Relaxed structures from a DFT study of F on O's site next to Li on Ga's site in Ga2O3 (C2/m); on the Ga site with 4 O at a mean 1.84 Å and the O site with 3 Ga at a mean 1.91 Å

They can include metastable forms, forms that only their symmetry keeps from distorting, and reference structures, such as a clean host or a free molecule. Many lattices were held, and may come from another functional. Learned potentials proposed many of the starting structures, and made any amorphous part.

A supercell with the defect (1 F, 67 Ga, 1 Li and 101 O atoms, net moment 1 μB), relaxed in HSE06:
170
Lattice="-3.3507 -4.5598 -11.2842 -1.3888 -12.1593 5.641 -10.8679 6.0797 -5.6454" pbc="T T T"
Ga -13.529 1.511 -15.27
O -13.084 -4.556 -13.492
O -13.082 -1.515 -13.497
O -13.078 1.513 -13.491
Ga -10.185 -3.033 -12.928
Ga -10.178 0.002 -12.949
O -9.194 -1.518 -12.644
O -9.23 -4.55 -12.474
Ga -13.418 -6.087 -12.34
Ga -13.43 -3.03 -12.346
Ga -13.415 0 -12.33
O -11.551 -6.051 -11.654
O -5.344 -4.515 -11.656
O -11.543 -3.032 -11.651
O -11.517 -0.006 -11.649
O -7.366 -6.078 -11.015
O -13.555 -7.597 -10.929
O -13.617 -4.545 -10.931
O -7.42 -3.029 -10.916
O -13.576 -1.518 -10.921
Ga -11.771 -4.567 -10.271
Ga -11.68 -10.636 -10.238
Ga -11.637 -7.603 -10.223
Ga -5.602 -6.082 -10.246
Ga -5.526 -3.046 -10.247
Ga -11.675 -1.524 -10.246
Ga -11.684 1.514 -10.241
O -9.772 -4.545 -9.993
O -9.821 -7.601 -9.923
O -3.667 -6.077 -9.915
O -9.755 -1.533 -9.902
O -9.772 1.51 -9.913
Li -8.724 -6.163 -9.728
Ga -8.827 -9.054 -9.635
Ga -8.716 -3.023 -9.616
Ga -8.778 -0.003 -9.624
O -12.026 -12.163 -9.079
O -12.076 -9.135 -9.076
O -5.911 -7.6 -9.074
O -12.059 -6.056 -9.088
O -5.898 -4.551 -9.077
O -12.007 -3.052 -9.09
O -5.901 -1.527 -9.079
O -12.017 -0.012 -9.082
O -12.007 3.034 -9.088
O -8.323 -12.175 -7.854
O -8.338 -9.114 -7.842
F -8.348 -6.076 -7.832
O -8.335 -3.063 -7.837
O -8.315 -0.003 -7.848
Ga -5.445 -10.641 -7.308
Ga -11.568 -9.124 -7.322
Ga -5.448 -7.598 -7.311
Ga -11.564 -6.084 -7.334
Ga -5.431 -4.556 -7.311
Ga -11.564 -3.044 -7.314
Ga -5.439 -1.522 -7.306
Ga -11.569 -0.007 -7.304
Ga -11.562 3.027 -7.308
O -10.536 -4.569 -7.109
O -4.457 -12.161 -7.018
O -10.577 -10.639 -7.012
O -4.469 -9.116 -7.008
O -10.572 -7.597 -7.025
O -4.461 -6.081 -7.002
O -4.448 -3.038 -7.014
O -10.573 -1.529 -7.017
O -10.567 1.505 -7.025
O -10.57 4.549 -7.03
Ga -8.666 -13.696 -6.693
Ga -8.663 -10.658 -6.71
Ga -2.533 -3.039 -6.697
Ga -8.665 -1.506 -6.687
Ga -8.667 1.519 -6.681
Ga -8.701 -7.672 -6.625
Ga -8.684 -4.509 -6.599
O -6.774 -13.675 -6.013
O -6.784 -10.636 -6.005
O -12.902 -9.121 -6.015
O -6.808 -7.582 -6.025
O -12.894 -6.073 -6.025
O -6.797 -4.576 -6.027
O -6.783 -1.53 -6.001
O -6.782 1.514 -5.995
O -8.83 -12.161 -5.283
O -8.839 -9.13 -5.258
O -8.85 -6.078 -5.314
O -2.701 -4.56 -5.274
O -8.832 -3.03 -5.26
O -2.694 -1.516 -5.292
O -8.831 -0.006 -5.272
O -8.835 3.031 -5.271
Ga -6.946 -12.169 -4.598
Ga -6.948 -9.129 -4.584
Ga -13.068 -7.605 -4.606
Ga -6.932 -6.079 -4.604
Ga -6.932 -3.025 -4.566
Ga -6.944 0.002 -4.586
Ga -6.943 3.04 -4.588
O -5.013 -15.192 -4.269
O -5.036 -12.168 -4.27
O -5.046 -9.106 -4.27
O -11.153 -7.606 -4.288
O -5.031 -6.074 -4.272
O -11.143 -4.559 -4.322
O -5.029 -3.044 -4.298
O -11.163 -1.519 -4.278
O -5.039 0.001 -4.263
O -11.169 1.518 -4.27
Ga -4.018 -13.676 -3.985
Ga -4.077 -10.636 -3.975
Ga -10.187 -9.13 -3.963
Ga -4.044 -7.593 -3.976
Ga -10.179 -6.084 -3.983
Ga -4.038 -4.555 -3.967
Ga -10.187 -3.035 -3.969
Ga -4.043 -1.52 -4.005
Ga -10.182 0.004 -3.981
Ga -10.196 3.046 -3.989
O -7.282 -10.648 -3.433
O -7.294 -7.594 -3.448
O -7.288 -4.563 -3.449
O -7.26 -1.504 -3.407
O -7.269 1.513 -3.419
O -3.573 -1.517 -2.253
O -3.583 -13.674 -2.207
O -3.602 -10.632 -2.207
O -9.707 -9.125 -2.2
O -3.588 -7.595 -2.204
O -9.717 -6.086 -2.218
O -3.589 -4.547 -2.197
O -9.708 -3.04 -2.212
O -3.621 1.493 -2.193
Ga -6.832 -10.643 -1.655
Ga -6.837 -7.599 -1.668
Ga -6.829 -4.563 -1.663
Ga -6.825 -1.525 -1.616
O -5.844 -12.162 -1.366
O -5.848 -9.119 -1.379
O -5.844 -6.085 -1.382
O -11.947 -4.554 -1.396
O -5.84 -3.046 -1.407
Ga -3.925 -12.157 -1.052
Ga -3.936 -9.112 -1.046
Ga -10.056 -7.601 -1.042
Ga -3.934 -6.062 -1.04
Ga -10.045 -4.562 -1.044
Ga -3.927 -3.006 -1.018
Ga -3.895 -0.05 -1.019
O -2.032 -9.132 -0.375
O -8.17 -7.609 -0.365
O -2.039 -6.097 -0.365
O -8.18 -4.587 -0.383
O -2.009 -3.084 -0.365
O -4.093 -10.643 0.364
O -4.093 -7.611 0.36
O -10.227 -6.095 0.356
O -4.098 -4.573 0.368
Ga -2.201 -10.643 1.033
Ga -2.209 -7.597 1.043
Ga -2.22 -4.556 1.043
O -6.418 -9.119 1.372
O -6.424 -6.073 1.381
Ga -5.433 -10.64 1.667
Ga -5.438 -7.587 1.654
O -2.516 -12.159 2.193
O -2.534 -9.127 2.197
O -2.545 -6.084 2.204
Ga -2.064 -12.16 3.971
Ga -2.086 -9.124 3.975
